DFT results

* W2SrO6 (No. 12), neutral O vacancy (V_O) (site 1 of 2), periodic cell with 27 atoms: r²SCAN (remark: doubtful) calculated widest gap near the Fermi level 1.127 eV